Task: estimate the r2SCAN+U result for Na$_{2}$V(CO$_{3}$)(SO$_{4}$) (#11).
Answer: calculated smallest direct gap 3.16 eV

Task: estimate the r2SCAN result for Pt$_{12}$In$_{3}$Sn (#123).
Answer: absorption cross section per unit volume of a small sphere in water from 400 to 700 nm 12 μm²/μm³ and absorption cross section per unit volume of a small sphere in water from 700 to 1350 nm 3.0 μm²/μm³